Simulation summary

[SCAN] BaCdSb2 (I4/mmm): calculated E_gap = 0.00 eV